Calculated properties

Within r2SCAN meta-GGA, AcPt2Si2 in C2/m is found to have an atomic volume of 19.5 Å^3/atom.